Formula  Space group  Case  Method  Remark  Result
HfTaNb2S8  C2/m  -  rev-vdW-DF2  -  electronic DOS in a window of about ±0.4 eV centered on the Fermi energy 0.376 states/eV per atom
Sr2Pd3CuZn4  P-4m2  substitutional gold impurity at the zinc site (site 3 of 3), 12.5% Au-doped  vdW-DF-cx  -  electronic DOS in a window of about ±0.4 eV centered on the Fermi energy 0.377 states/eV per atom
BaMg2Au2  I4/mmm  -  r²SCAN-L  -  electronic DOS in a window of about ±0.4 eV centered on the Fermi energy 0.503 states/eV per atom
ScMnFeB2  I-4m2  neutral manganese on the scandium site, simulation box of 25 atoms  DFT-PBEsol  -  electronic DOS in a window of about ±0.4 eV centered on the Fermi energy 0.610 states/eV per atom; spin polarisation near the Fermi level 20.81 %; total spin magnetic moment of the cell 17 Bohr magnetons; max. atomic spin moment ms 3.129 Bohr magnetons
SrLa2Bi9  P4/mmm  substitutional germanium impurity at the bismuth site (site 2 of 4), sublattice concentration 1/18  r²SCAN+SOC  -  electronic DOS in a window of about ±0.4 eV centered on the Fermi energy 0.605 states/eV per atom
ScHfIrCo  F-43m  neutral iridium on the hafnium site, simulation box of 32 atoms  optPBE-vdW  -  electronic DOS in a window of about ±0.4 eV centered on the Fermi energy 0.643 states/eV per atom; spin polarisation near the Fermi level -1.35 %; total spin magnetic moment of the cell 7.914 Bohr magnetons; max. atomic spin moment ms 1.098 Bohr magnetons
Pt2In3  P-3m1  substitutional silver impurity at the platinum site, 8.33% Ag-doped  DFT-r2SCAN  -  electronic DOS in a window of about ±0.4 eV centered on the Fermi energy 0.240 states/eV per atom
AgPd7Al  Imm2  -  DFT (LDA)  -  electronic DOS in a window of about ±0.4 eV centered on the Fermi energy 0.915 states/eV per atom
TiVMo6  P4/mmm  substitutional zirconium impurity at the vanadium site, sublattice concentration 1/4  DFT-PBEsol  -  electronic DOS in a window of about ±0.4 eV centered on the Fermi energy 0.673 states/eV per atom
SrCa2Zn2Ga2  R-3m  neutral Zn vacancy, 28-atom cell  DFT-r2SCAN  -  electronic DOS in a window of about ±0.4 eV centered on the Fermi energy 0.400 states/eV per atom
TaPd  P4/nmm  substitutional manganese impurity at the tantalum site, sublattice concentration 1/16  DFT-r2SCAN  -  electronic DOS in a window of about ±0.4 eV centered on the Fermi energy 0.479 states/eV per atom; spin polarisation near the Fermi level 6.18 %; total spin magnetic moment of the cell 4.628 Bohr magnetons; max. atomic spin moment ms 4.097 Bohr magnetons
Nb2S  C2/m  substitutional selenium impurity at the sulfur site (site 1 of 2), sublattice concentration 1/12  optB88-vdW  -  electronic DOS in a window of about ±0.4 eV centered on the Fermi energy 0.592 states/eV per atom
Pd4CuAg  P-1  -  MVS  -  electronic DOS in a window of about ±0.4 eV centered on the Fermi energy 1.180 states/eV per atom
Cu3Al  Pmmn  substitutional sodium impurity at the aluminum site, 12.5% Na-doped  DFT-PBEsol  -  electronic DOS in a window of about ±0.4 eV centered on the Fermi energy 0.305 states/eV per atom
Ta3Nb5P8  Cm  substitutional bismuth impurity at the phosphorus site (site 4 of 8), sublattice concentration 1/16  r²SCAN+SOC  -  electronic DOS in a window of about ±0.4 eV centered on the Fermi energy 0.217 states/eV per atom
Ta4NbGe  Amm2  -  DFT-r2SCAN  -  electronic DOS in a window of about ±0.4 eV centered on the Fermi energy 0.728 states/eV per atom; ΔH_mix relative to Nb5Ge (Cmmm) and Ta5Ge (Cmmm) 2.245 meV atom⁻¹
Sr2CaPt8Pd  C2/m  neutral Pt vacancy (6-fold site), 36-atom cell  DFT-PBEsol  -  electronic DOS in a window of about ±0.4 eV centered on the Fermi energy 0.590 states/eV per atom
IrCoCu2Al6  P3m1  neutral copper on the cobalt site, simulation box of 40 atoms  DFT (LDA)  -  electronic DOS in a window of about ±0.4 eV centered on the Fermi energy 0.247 states/eV per atom
NbMoS2Se2  Imm2  -  r²SCAN+rVV10  -  electronic DOS in a window of about ±0.4 eV centered on the Fermi energy 0.350 states/eV per atom
UBi2  P4/nmm  Mg substituting for Bi (5-fold site), 12.5% Mg  DFT-PBEsol  not the ground state  electronic DOS in a window of about ±0.4 eV centered on the Fermi energy 2.424 states/eV per atom; spin polarisation near the Fermi level 78.42 %; total spin magnetic moment of the cell 9.986 Bohr magnetons; max. atomic spin moment ms 2.335 Bohr magnetons
CaTi2IrO8  Cmmm  neutral native oxygen interstitial, simulation box of 24 atoms  LAK  -  electronic DOS in a window of about ±0.4 eV centered on the Fermi energy 0.420 states/eV per atom
NbMoSi2C4  P3m1  substitutional antimony impurity at the silicon site (site 1 of 2), sublattice concentration 1/8  DFT (LDA)  -  electronic DOS in a window of about ±0.4 eV centered on the Fermi energy 0.484 states/eV per atom
NbMo3  P4/mmm  substitutional hafnium impurity at the niobium site, sublattice concentration 1/8  DFT-PBEsol  -  electronic DOS in a window of about ±0.4 eV centered on the Fermi energy 0.559 states/eV per atom
CsRu2As2  I4/mmm  neutral O interstitial, 25-atom cell  r²SCAN+rVV10  -  electronic DOS in a window of about ±0.4 eV centered on the Fermi energy 0.651 states/eV per atom
YAl6  P4/nbm  neutral oxygen interstitial, simulation box of 28 atoms  DFT-r2SCAN  -  electronic DOS in a window of about ±0.4 eV centered on the Fermi energy 0.258 states/eV per atom
Mg3Y3IrZn2  P31m  neutral Zn-on-Y antisite, 27-atom cell  DFT-HSE06  -  electronic DOS in a window of about ±0.4 eV centered on the Fermi energy 0.667 states/eV per atom
ZrNbCN  Pmm2  -  DFT-HSE06  -  electronic DOS in a window of about ±0.4 eV centered on the Fermi energy 0.266 states/eV per atom
IrRh  P4/mmm  neutral boron interstitial, simulation box of 32 atoms  DFT-r2SCAN  -  electronic DOS in a window of about ±0.4 eV centered on the Fermi energy 1.108 states/eV per atom
Ca3Cu2Ni2As4  P-3m1  Ti substituting for Ca (next to 6 As and 6 Cu), 1 in 9  HSE12s  -  electronic DOS in a window of about ±0.4 eV centered on the Fermi energy 0.279 states/eV per atom; spin polarisation near the Fermi level 1.99 %; total spin magnetic moment of the cell 8.516 Bohr magnetons; max. atomic spin moment ms 1.641 Bohr magnetons
Mg5Pd6Sn  P2/m  substitutional gold impurity at the palladium site (next to 7 Mg, 6 Pd and 1 Sn), sublattice concentration 1/12  MS-B86bl  -  electronic DOS in a window of about ±0.4 eV centered on the Fermi energy 0.369 states/eV per atom
SrPdZnGe2  I-4m2  substitutional platinum impurity at the palladium site, sublattice concentration 1/5  r²SCAN+rVV10  -  electronic DOS in a window of about ±0.4 eV centered on the Fermi energy 0.314 states/eV per atom
Ba2Au5Ge3  P-4m2  neutral gold vacancy (site 2 of 4), simulation box of 30 atoms  DFT (LDA)  -  electronic DOS in a window of about ±0.4 eV centered on the Fermi energy 0.352 states/eV per atom